Calculated properties

vdW-DF3-opt2 gives Na₂Li₄S₃ in I4/mmm a heat of formation of -1.34 eV per atom.

r2SCAN+rVV10 gives Ba₂PI in R3̄m an atomic volume of 39.9 Å3/atom.

DFT-HSE06 gives Ta₂Pt₃Se₈ in Pbam a computed smallest direct gap of 1.32 eV.

DFT-PBEsol gives Li₅H in R3̄m an ω_log of 20.4 meV, an intrinsic London penetration depth of 46 nm, a clean-limit coherence length of 210 nm, a relative spread of the superconducting gap Δk across the Fermi surface of 110 % and a λ⟨ω²⟩ of 819 meV².

When SrAl4O7 (C2/c) is measured, the optical gap is 5.11 eV (powder, doped with 15% Dy3+, combustion synthesis, UV absorption). DFT-HSE06 gives SrAl4O7 in C2/c a computed band gap Eg of 5.59 eV.

a learned potential, quasi-harmonic to first order, on a structure that the potential relaxed and DFT didn't predicts that HoPd2Ge in Pnma has a direction-averaged linear CTE at 300 K (MLIP) of 12.1 ×10⁻⁶ K⁻¹, an average Grüneisen parameter at 300 K from a machine-learning potential of 2.12, a (∂P/∂T)_V at 300 K from a machine-learned interatomic potential of 4.74 MPa/K, a linear thermal expansion coefficient along the a axis at 300 K from a machine-learning potential of 19.8 ×10⁻⁶ K⁻¹, a linear thermal expansion coefficient along the b axis at 300 K from a machine-learned potential of 6.9 ×10⁻⁶ K⁻¹ and a thermal expansion coefficient along the c axis at 300 K from a machine-learned potential of 9.5 ×10⁻⁶ K⁻¹.

DFT-r2SCAN predicts that SrRh₂P₄ in I4/mmm has an atomic volume of 18.4 Å3/atom.

r2SCAN+rVV10, averaged at 300 K predicts that ordered In₀.₂Al₀.₈P in I4̄ has a mean hole effective mass mh* of 0.61 mₑ.

r2SCAN+rVV10 gives ordered Sr₀.₇₅Ca₀.₂₅Br₂ in Pm3̄m an atomic volume of 32.2 Å3/atom.

DFT-r2SCAN gives PdGaAl in Pnma an energy width of the hyperbolic regime of 0.00 eV, a metric chroma (C*) of 28, a CIELAB lightness of 88, a redness (a*) of 3, a color coordinate b* of 28 and a minimum ħω_p over polarizations of 8.00 eV.

r2SCAN+U gives K₃CoO₄ in I4̄2m a magnetization M of 0.00 μ_B/atom.

r2SCAN+rVV10 predicts that NaI₃Br₃ in Cm has a heat of formation of -0.53 eV per atom.

G0W0 from r2SCAN, before the exciton predicts that Na₂O₂ in P6̄2m has a computed fundamental gap from G0W0 without electron–hole interaction of 6.05 eV.

DFT-r2SCAN predicts that Ti4Nb11Cu in P-43m (remark: the magnetic order is undecided) has a largest site-resolved magnetic moment of 0.35 μB, a net magnetization of 0.10 T, a modulus of the electron spin polarization P(EF) of 6 % and an energetic preference for ferromagnetism over the lowest-lying alternative ordering of -1 meV per magnetic atom.

r2SCAN, from the Fermi surface gives LiCo₂Ge in Fm3̄m a mean free-carrier plasma frequency ωpl of 5.37 eV.

DFT-r2SCAN predicts that ScP₂O₆F in I4̄2d has a static dielectric constant of 6.8.